Calculated properties

La2TaIr3Si4 (P-4m2), Nb substituting for Ta, 1 in 4 by HISS => average DOS within approximately ±0.4 eV of the Fermi level 0.440 states/eV per atom